{"compound": "bare TiN(100)", "system": "reaction Ru(EtCp)2 → C14H17Ru* + H* (by C-H scission, on the surface's metal atoms; Ru(EtCp)2 = bis(ethylcyclopentadienyl)ruthenium) at a full inhibitor layer of 2,2,6,6-tetramethyl-3,5-heptanedione (enol) (bound by Hthd → C11H19O2* + ½ H2; 1.7 per nm²), less one molecule per cell,, 1.78 nm² cell, gas at 10 Pa", "method": "transition-state theory on optB88-vdW//r2SCAN+rVV10", "remark": "not checked against measurements; a higher saddle may lie on the way; no saddle was found; the products lie above the transition state; with estimated vibrations", "log10 γ (γ = reaction probability per collision) at 250 °C": -1.4}